crystal, symmetry, functional, result
PtTi, "Pnma, No. 62", r2SCAN, interband ε_2 at 0.5 eV 40; interband ε_2 at 0.75 eV 25; interband ε_2 at 1 eV 26; interband ε_2 at 1.25 eV 28; interband ε_2 at 1.5 eV 33; interband ε_2 at 2 eV 22
Sb3Te2Se2, "C2/m, No. 12", r2SCAN+rVV10, interband ε_2 at 0.5 eV 22; interband ε_2 at 0.75 eV 13; interband ε_2 at 1 eV 12; interband ε_2 at 1.25 eV 20; interband ε_2 at 1.5 eV 26; interband ε_2 at 2 eV 33
Al3Ir2La, "Cmcm, No. 63", r2SCAN, interband ε_2 at 0.5 eV 46; interband ε_2 at 0.75 eV 46; interband ε_2 at 1 eV 45; interband ε_2 at 1.25 eV 29; interband ε_2 at 1.5 eV 20; interband ε_2 at 2 eV 14
Sc16O15, "R-3m, No. 166", r2SCAN, interband ε_2 at 3 eV 1.8; interband ε_2 at 5 eV 0.90
IrSc2Li, "Fm-3m, No. 225", r2SCAN, interband ε_2 at 0.5 eV 30; interband ε_2 at 0.75 eV 24; interband ε_2 at 1 eV 19; interband ε_2 at 1.25 eV 15; interband ε_2 at 1.5 eV 13; interband ε_2 at 2 eV 13
NiYSi3, "Cmmm, No. 65", r2SCAN, interband ε_2 at 0.5 eV 36; interband ε_2 at 0.75 eV 24; interband ε_2 at 1 eV 18; interband ε_2 at 1.25 eV 20; interband ε_2 at 1.5 eV 18; interband ε_2 at 2 eV 20
Al3Cu2IrZrHf2, "Amm2, No. 38", r2SCAN, interband ε_2 at 3 eV 13; interband ε_2 at 5 eV 8.8
CaMg14Zr, P4/mmm, r2SCAN, interband ε_2 at 0.5 eV 92; interband ε_2 at 0.75 eV 91; interband ε_2 at 1 eV 67; interband ε_2 at 1.25 eV 47; interband ε_2 at 1.5 eV 35; interband ε_2 at 2 eV 19
SnHf2, "Pnma, No. 62", r2SCAN, interband ε_2 at 3 eV 15; interband ε_2 at 5 eV 9.4
Cu2ZnInS4, I-42m, r2SCAN, interband ε_2 at 0.5 eV 16; interband ε_2 at 0.75 eV 4.8; interband ε_2 at 1 eV 1.6; interband ε_2 at 1.25 eV 0.26; interband ε_2 at 1.5 eV 0.18; interband ε_2 at 2 eV 0.71
Sr3PtZn, P21/m, r2SCAN, interband ε_2 at 0.5 eV 48; interband ε_2 at 0.75 eV 25; interband ε_2 at 1 eV 18; interband ε_2 at 1.25 eV 15; interband ε_2 at 1.5 eV 12; interband ε_2 at 2 eV 7.1
scandium monogermanide (ScGe), "Cmcm, No. 63", r2SCAN, interband ε_2 at 3 eV 12; interband ε_2 at 5 eV 12
Pt2PdNi, "R-3m, No. 166", r2SCAN, interband ε_2 at 3 eV 12; interband ε_2 at 5 eV 4.7
Ho7Co6Sn23, P-3m1, r2SCAN, interband ε_2 at 0.5 eV 58; interband ε_2 at 0.75 eV 47; interband ε_2 at 1 eV 39; interband ε_2 at 1.25 eV 39; interband ε_2 at 1.5 eV 40; interband ε_2 at 2 eV 30
Pu2SbTe, P4/mmm, r2SCAN+rVV10, interband ε_2 at 3 eV 6.6; interband ε_2 at 5 eV 8.8
BaCu2GaSn, P4/nmm, r2SCAN, interband ε_2 at 0.5 eV 44; interband ε_2 at 0.75 eV 48; interband ε_2 at 1 eV 34; interband ε_2 at 1.25 eV 33; interband ε_2 at 1.5 eV 29; interband ε_2 at 2 eV 15
La2Ir5Ga2, R-3m, r2SCAN, interband ε_2 at 3 eV 12; interband ε_2 at 5 eV 7.7
SnAu7, "C2/m, No. 12", r2SCAN, interband ε_2 at 0.5 eV 100; interband ε_2 at 0.75 eV 56; interband ε_2 at 1 eV 31; interband ε_2 at 1.25 eV 24; interband ε_2 at 1.5 eV 19; interband ε_2 at 2 eV 10
Cd2Tb, "P6/mmm, No. 191", r2SCAN, interband ε_2 at 0.5 eV 21; interband ε_2 at 0.75 eV 18; interband ε_2 at 1 eV 23; interband ε_2 at 1.25 eV 20; interband ε_2 at 1.5 eV 22; interband ε_2 at 2 eV 11
RhTmB4, "Pbam, No. 55", r2SCAN, interband ε_2 at 3 eV 14; interband ε_2 at 5 eV 9.1
PtMg2Ca, "Pnma, No. 62", r2SCAN, interband ε_2 at 3 eV 5.9; interband ε_2 at 5 eV 3.7
Gd5Mg3, P4/mmm, r2SCAN, interband ε_2 at 0.5 eV 45; interband ε_2 at 0.75 eV 32; interband ε_2 at 1 eV 23; interband ε_2 at 1.25 eV 24; interband ε_2 at 1.5 eV 20; interband ε_2 at 2 eV 18
PtNi2, "Cmcm, No. 63", r2SCAN, interband ε_2 at 3 eV 10; interband ε_2 at 5 eV 5.2
CuPd4Mg5, "P4/mmm, No. 123", r2SCAN, interband ε_2 at 0.5 eV 95; interband ε_2 at 0.75 eV 34; interband ε_2 at 1 eV 15; interband ε_2 at 1.25 eV 9.6; interband ε_2 at 1.5 eV 7.9; interband ε_2 at 2 eV 7.2